DFT results

crystal & symmetry & system & method & remark & result \\
\hline
a-GaZnO (Ga:Zn = 1:1) & - & Ga atom (with a share of the trapped electrons; neighbours O at 1.87, 1.88 and 2.10 Å; nearest metal Zn at 2.62 Å; 1.49 Å from the defect) at an O vacancy (charge 0; the missing O was bonded to 1 Ga and 2 Zn; nearest metals Ga at 1.5 Å, Zn at 1.6 Å, Zn at 1.8 Å, Zn at 2.9 Å and Zn at 3.8 Å) & DFT-r2SCAN & not checked against measurements; a learned potential made the glass; with the core hole its sign may differ & initial-state Ga 1s binding-energy shift (relative to its element's mean in the defect-free film) 0.14 eV; initial-state Ga 1s binding-energy shift (relative to the same atom without the defect) 0.40 eV \\
a-InGaO (In:Ga = 1:5) & - & O atom (bonded to 2 In and 1 Ga; 3.95 Å from the defect) at an O vacancy (charge 0; the missing O was bonded to 1 In and 2 Ga; nearest metals Ga at 1.4 Å, In at 1.7 Å, Ga at 2.6 Å, Ga at 3.5 Å and Ga at 3.5 Å) & DFT-r2SCAN & such values missed their lab check; a learned potential made the glass; includes a lasting rearrangement of the glass & quadrupole coupling C_Q of ¹⁷O 5.25 MHz; field-gradient asymmetry η 0.31 \\
m-HfO$_2$ & - & Ti replacing Hf adjacent to Si replacing Hf (TiHf–SiHf), charge +1, spin 1/2, about C1 symmetry, nucleus: O with 3 Hf at 2.06 to 2.16 Å, 2.57 Å from the atom with the most spin & DFT-HSE06 & a lower, rearranged state exists & principal ¹⁷O hyperfine value (smallest in size) -2.26 MHz; principal ¹⁷O hyperfine value (middle in size) -2.36 MHz; principal ¹⁷O hyperfine value (largest in size) -8.85 MHz; core-polarization part of the isotropic ¹⁷O hyperfine coupling 1.57 MHz \\
amorphous InGaZnO_x (In/Ga/Zn molar ratio 2/3/1) & - & Ga atom (bonded to 4 O; 2.95 Å from the defect) at an O vacancy holding two H (charge 0; as two H on metals; the missing O was bonded to 2 In and 1 Ga; nearest metals Ga at 1.8 Å, In at 2.1 Å, In at 2.5 Å, Ga at 3.0 Å and Zn at 3.0 Å) & DFT-r2SCAN & not checked against measurements; a learned potential made the glass; with the core hole its sign may differ & initial-state Ga 1s binding-energy shift (relative to its element's mean in the defect-free film) 0.10 eV; initial-state Ga 1s binding-energy shift (relative to the same atom without the defect) 0.17 eV \\
clean C54-TiSi$_2$(001) & - & surface Ti atom (bonded to 8 Si, and to N of the adsorbate; 0.2 Å above the adsorbate-free surface's top heavy atom; one of 2 alike) beside intact adsorbed ZrCp(NMe2)3, surface coverage 0.64 nm⁻² & PBEsol ΔSCF on r²SCAN+rVV10 geometries & its lab check passed, but had no case like this; the thin slab distorts; the surface is metastable, as it has a lower form; its calibration, in a metal, may not carry over; at best metastable, as a reacted form is lower & core-level Ti 2p3/2 binding energy (from the Fermi level, calibrated to one measured line) 454.08 eV \\
amorphous InGaZnO_x (In/Ga/Zn molar ratio 2/1/3) & - & nearest metal to an H on metal at an O vacancy holding one H (charge -1; with two electrons trapped on metals) & LAK ΔSCF on r²SCAN geometries & not checked against measurements; a learned potential made the glass; without the cell's charged background, about 0.2 eV higher per unit of positive charge; most sites may ionize in a larger cell; some sites aren't minima in HSE06; some sites include a lasting rearrangement of the glass; most sites are probably less stable than at charge +1 & core-level Ga 2p binding-energy shift (relative to its element's mean in the defect-free film, mean over 4 sites where that is Ga) -0.05 eV; core-level Ga 2p binding-energy shift (relative to its element's mean in the defect-free film, lowest of 4 sites where that is Ga) -0.24 eV; core-level Ga 2p binding-energy shift (relative to its element's mean in the defect-free film, highest of 4 sites where that is Ga) 0.13 eV; core-level In 3d binding-energy shift (relative to its element's mean in the defect-free film, mean over 8 sites where that is In) -0.16 eV; core-level In 3d binding-energy shift (relative to its element's mean in the defect-free film, lowest of 8 sites where that is In) -0.93 eV; core-level In 3d binding-energy shift (relative to its element's mean in the defect-free film, highest of 8 sites where that is In) 0.39 eV \\
Co(CH$_2$CHCH$_2$)(CO)$_3$* → Co(CH$_2$CHCH)(CO)$_3$* + H* step on Si-terminated CoSi$_2$(111) at a CH$_2$CHCH$_2$ precoverage of 6.1 nm⁻² & - & surface cell area 1.49 nm² & RPBE//rev-vdW-DF2 & the surface itself rearranges; it binds differently on the clean surface & energy of the transition state less that on the clean surface, both relative to the gas 2.79 eV \\
O adsorbed on W(100) & - & O at its most stable site, 1.2 atoms/nm² & rev-vdW-DF2 & - & largest displacement of a host atom 0.12 Å; strain energy of the host lattice 0.19 eV \\
outdiffusion of chlorine at the Al$_3$Ti(110) surface with Al termination & - & 1.4 chlorine atoms per square nanometre, from its most stable site 2.15 to 5 Å down to its most stable site on the surface & rev-vdW-DF2 & not checked against measurements; metastable, as a structure with a displaced host atom lies over 1 eV lower; the saddle leads to a state with a displaced host atom; not the effective barrier, as the route passes a lower minimum that would trap the atom & energy of the saddle point relative to the starting site (without zero-point energy) 0.03 eV \\
clean Si0.25Ge0.75(001)-2×1 & - & band of the Si-H stretch of SiH bonded to two Ge and Si (one mode per cell) at the reacting site after the step SiH3CH3(g) → SiH2CH3* + H* (at the two atoms of one dimer (bare Si and bare Si)), 2.5 nm² cell & DFT-PBEsol & the product may have lower forms & mean length of the stretching bonds 1.509 Å \\
OH-terminated α-cristobalite SiO$_2$(101) bearing 4.9 single Si–OH groups per square nanometer & - & C atom (in C2H6ClO3Si; bonded to 3 H and Si) of the adsorbed product of the step O-SiMe2Cl* + O3 → O-SiMeCl(OOOMe)* (earlier: SiMe2Cl2 binds at O-H and loses Cl as HCl), surface coverage 0.61 nm⁻² & r²SCAN+rVV10 & the product may have lower forms & bond length C-H 1.09 Å; bond length C-Si 1.83 Å; height above the adsorbate-free surface's top heavy atom 1.6 Å \\
wurtzite GaN & P63mc & As on N's site next to B on Ga's site, charge +4, C1 symmetry, local vibrational mode: the 3rd highest of 5 found about its light atoms, mostly of atoms other than the defect's B & DFT-r2SCAN & further local modes may be missing; may lie within the host's longitudinal optical band & isotope shift of the harmonic wavenumber (¹⁰B in place of ¹¹B at the defect's B) 2.3 cm-1 \\
the reaction Ir(MeCp)(cod)* → Ir(cyclo[C(CH2)CHCHCHCH])(cod)* + H* on Ir(111) precovered with 7.4 O per nm² & - & 1.61 nm² cell, cod: 1,5-cyclooctadiene & harmonic transition-state theory on r²SCAN+rVV10//rev-vdW-DF2 & the same calculation in rev-vdW-DF2 missed its lab check on clean surfaces' barriers; any barrier to entering the layer is left out; may be too fast, as any rise to the separated fragments isn't counted & log10 of the reaction probability per collision from the gas (300 °C, if the layer doesn't block it) -0.1 \\
polar o-ZrO$_2$ co-doped on the cation sublattice with Ge (6.25%) and Ce (6.25%) & - & unstressed, one Zr$_{28}$Ge$_2$Ce$_2$O$_{64}$ special quasi-random structure, single-domain, long axis labelled 1, positive 3 along the polarization relative to the fluorite parent phase & DFT-HSE06 & not checked against measurements; the polar phase is strongly distorted & piezoelectric constant e33 -2.35 C/m²; piezoelectric constant e31 -1.99 C/m²; piezoelectric constant e32 -3.07 C/m²; piezoelectric constant e15 -0.88 C/m²; piezoelectric constant e24 1.26 C/m² \\
the product complex of the gas-phase abstraction Pt(CH3)2(cod) + F → Pt(cyclo[CH2CH2CHCHCH2CHCHCH])(CH3)2 + HF & - & doublet; cod: 1,5-cyclooctadiene & PW6B95-D3(BJ)//ωB97X-D3(BJ) & not checked against measurements & enthalpy at 298 K relative to the separated reactants -223.7 kJ/mol \\
adsorbate-free cubic-phase TaN(100) with structural distortion & - & Si atom (bonded to 3 H and N, and to N of the surface) of intact adsorbed SiH3(NiPr2), surface coverage 0.65 nm⁻² & PBEsol ΔSCF on r²SCAN+rVV10 geometries & not checked against measurements; the thin slab distorts; the surface is metastable, as it has a lower form; the slab is probably too thin, so it may be 0.4 eV off; at best metastable, as a reacted form is lower & core-level Si 2p3/2 binding-energy shift (relative to Si bonded to 3 H and N in gaseous SiH3(NiPr2), after adding the adsorbate-free surface's work function) -1.30 eV \\
H_i defect in amorphous Ga-Zn oxide, cation ratio Ga:Zn = 2:1 & - & simulation cell of 168 atoms, sample ID 8 & DD-PBE0 + transition-state theory with r²SCAN prefactors & a learned potential made the glass; the activation energy is too high, to judge by measurements & log10 of the defect's diffusivity in cm²/s (charge +1, at 200 °C) -14.6; log10 of the defect's diffusivity in cm²/s (charge +1, at 300 °C) -12.3; log10 of the defect's diffusivity in cm²/s (charge +1, at 400 °C) -10.7 \\
hexagonal SiC (4H, P6₃mc) containing 7.6×10²⁰ Ti atoms/cm³ in place of 1.56% of the Si atoms & - & periodic supercell, dopant charge state q = 0, k site next to 4 C, undoped r2SCAN cell parameters, site point group 3m, SOC not included & TASK on r²SCAN geometries & not checked against measurements; another form is close in energy, and other methods may prefer it & calculated gap between the doped cell's filled and empty bands (at the sampled k-points) 2.910 eV \\
gas-phase reaction Zr(nPr)(OMe)3 → Zr(OMe)3 + nPr & - & - & a collision-limit estimate on ωB97M-V//PBE0-D3(BJ) & not checked against measurements & log10 of an upper bound on the high-pressure rate constant in s⁻¹ (400 °C) -1.7 \\
bare ($\bar{1}$11) surface of monoclinic ZrO$_2$ & - & etch step *OH + *OH → *O + H2O(g) (H2O forming from OH and a neighbouring OH; once the site has reacted with 2 HCl), 1.33 nm² surface cell & HSE06-D3(BJ)//r²SCAN+rVV10 & not checked against measurements; a better way to the gas may need less; the initial surface may have a lower form & overall barrier (largest rise from any state to a later one, desorption included) 2.88 eV \\
fluorinated ($\bar{1}$11) facet of m-ZrO$_2$ carrying 18.0 F per square nanometre & - & reaction Zr(PEt3)* + 4 F* → Zr vacancy + ZrF4(PEt3)(g) at a top Zr atom (originally bonded to 6 F; already out on the surface, 6.4 Å from its lattice site), on a reconstructed surface, cell area 1.33 nm² & RPBE//r²SCAN+rVV10 & not checked against measurements; a state may be metastable; the surface has many rebuilt forms, and lower ones may exist; the surface is metastable, as it has a lower form & desorption energy of the etch product 0.64 eV \\
a-InZnO (In:Zn = 5:1) & - & 12 O atoms (those within 4 Å of the defect) at an O vacancy (charge 0; the missing O was bonded to 4 In; nearest metals In at 1.9 Å, In at 2.3 Å, In at 2.5 Å, In at 2.7 Å and Zn at 3.1 Å) & DFT-r2SCAN & not checked against measurements; a learned potential made the glass; it may ionize in a larger cell & mean initial-state O 1s binding-energy shift (relative to the same atoms without the defect) 0.08 eV \\
migration of the N atom deeper into ScSi at its Sc-terminated (010) surface & - & c < a < b axes, N loading 5.2 atoms/nm² (3 per cell), one atom—the most weakly bound—going from its preferred surface site to its preferred site ≤ 2.15 Å deep, rest of the layer on the surface & RPBE on rescaled rev-vdW-DF2 geometries & not checked against measurements; a lower route may have been missed & overall barrier (without zero-point energy) 0.63 eV \\
wurtzite AlN & - & N monovacancy adjacent to Hf replacing Al (VN–HfAl), μ$_{tot}$(q = +3) = 1 μB, μ$_{tot}$(q = +2) = 0 μB & DD-r²SCAN & the pair isn't bound at some charges & mass-weighted displacement ΔQ between the charge states (+3/+2) 3.07 amu^½ Å; largest displacement of an atom between the charge states (+3/+2) 0.48 Å \\
In at the coincidence interface of Ru(0001) with Ti-terminated TiN(111) & - & one solute atom per 1.01 nm², matched at 16:13 surface cells, rotated by 13.9°, TiN strained by 0.3% and 0.3% & DFT-r2SCAN & this method missed its lab check; an idealized interface, with no sites tried inside the TiN; the conductor would break within itself first & Rice-Wang change in the work of separation per solute atom (negative if embrittling) (solute on the TiN fracture surface) -0.89 eV; change in the work of separation per area (solute on the TiN fracture surface) -0.14 J/m² \\
WCl$_5$ adsorbed on hydroxylated wurtzite ZnO(0001) with 5.6 bridging OH per nm² & - & not dissociated, surface concentration 0.92E14 cm-2 & r²SCAN+rVV10 & the slab has an unscreened polarization field; at best metastable, as a reacted form is lower in r2SCAN+rVV10; a bond of the surface opens & net Bader charge on the adsorbate -0.52 e; vacuum level shift on adsorption 2.39 eV; magnitude of the adsorbate's Hirshfeld spin moment 1.03 μB \\
rock salt-type AlN:Be,Hf (12.5% Be, 12.5% Hf, relative to all cations) & - & σ = 0, single SQS configuration, Al$_{36}$Be$_6$Hf$_6$N$_{48}$ & DFT-r2SCAN & the same calculation in r2SCAN+rVV10 missed its lab check & energy relative to the wurtzite phase 271.6 meV per formula unit \\
Σ3 (111)[1$\bar{1}$0] symmetric tilt CSL boundary in CsCl-type RhAl with Rh substituted by Cr & - & ground-state solute position, one solute per 0.61 nm² of boundary & DFT-r2SCAN & - & shortest Cr-Al distance from the solute 2.77 Å; shortest Cr-Rh distance from the solute 3.08 Å; Hirshfeld magnetic moment of the Cr solute 3.54 μB; Voronoi volume of the Cr solute 16.9 Å³ \\
hexagonal La2O3 & P-3m1 & Al on La's site next to a vacancy of O, charge +2, at a 6-fold site of O, 4-fold site of O and a 4-fold site of O, C1 symmetry & RPBE at r²SCAN's lattice & - & mean distance from Al to 4 O neighbours (for the defect's Al) 1.825 Å \\
WC & P-6m2 & Ti migration by the vacancy mechanism, on W's site, paired with a vacancy of W & DFT-r2SCAN & not checked against measurements; may not be converged with the cell's size & solute-vacancy binding energy (positive if they attract) 0.46 eV \\
ligand-transfer intermediate in the gas-phase reaction RhCl(PF3)2 + SiH(CH3)3 → RhH(PF3)2 + SiCl(CH3)3 & - & singlet, whose only reacting bonds are the old Rh-Cl and the new Rh-H & ωB97X-D3(BJ) & - & entropy at 298 K and 1 bar relative to the separated reactants -180.9 J/(mol K); Rh-Si distance (additional bond between the two reactants) 2.34 Å; Rh-Si Mayer bond order (additional bond between the two reactants) 0.86; total Hirshfeld charge on the first reactant's atoms -0.01 e \\
NbAl3 & I4/mmm & Zr on Nb's site, rich limits set by the pure elements or spontaneous vacancies, ignoring other compounds & DFT-r2SCAN & not checked against measurements & solution energy (Nb-rich, Zr from bulk Zr) 0.15 eV; solution energy (Al-rich, Zr from bulk Zr) -1.77 eV \\